Task: estimate the r2SCAN+D3(BJ) result for AlB6N6P in Fmm2, orthorhombic.
Answer: DOS near E_F (about ±0.4 eV) 0.050 states/eV per atom

Task: estimate the GGA-PBE result for SnSbCl in P3m1.
Answer: calculated band gap 0.0 eV

Q: What does PET-OMat-S (machine-learned potential) give for Sn6Ni2Co in Immm, orthorhombic?
A: The formation energy is -0.1 eV/atom.

Task: estimate the GGA-PBE result for ordered PbSe0.125Te0.875 in C2/m, monoclinic (+1.6% uniaxial strain along [010]).
Answer: a-axis length 30.08 Å, lattice constant b 4.687 Å, c lattice constant 7.964 Å, crystal density 7.814 g/cm^3, average nearest-neighbor distance ⟨d_NN⟩ 3.237 Å and minimum distance from Pb to its nearest neighbors 3.151 Å